Within hybrid DFT (HSE06), LaCu2Zn2B in P4/mmm is found to have a calculated bandgap of 0.00 eV.